First-principles data

HSE06 hybrid DFT gives a Ga dangling bond (backed by three As) near the interface of Al2O3 on In0.5Ga0.5As(110) (1.2 Å into the In0.5Ga0.5As from interface 1, the upper (110) face of In0.5Ga0.5As against Al2O3, total charge 0, reaction: Ga-H + H2O → Ga-OH + H2) (remark: one path at one site in one model; not checked against measurements) an initial state (IS) energy with the noninteracting neutral passivated defect and H2O gas molecule as the reference of -0.32 eV and a ΔETS relative to a lone neutral passivated DB and H2O gas of 0.56 eV.